Simulation summary

Compound	System	Theory	Remark	Result
the gas-phase ion-pair formation e⁻ + Ti(NCO)(OMe)3 → Ti(NCO)(OMe)2⁺ + OCH3⁻ + e⁻	-	r2SCAN-D4//ωB97X-D3(BJ)	not checked against measurements	thermochemical threshold energy at 0 K 9.67 eV
an isolated pair of neutral As and Te atoms	lowest electronic state found, relative to the separate atoms	scalar-relativistic r2SCAN	not checked against measurements	interaction energy (0.8 Å apart) 511.0 eV; interaction energy (0.9 Å apart) 312.7 eV; interaction energy (1 Å apart) 195.8 eV; interaction energy (1.1 Å apart) 126.1 eV; interaction energy (1.2 Å apart) 82.83 eV; interaction energy (1.3 Å apart) 54.73 eV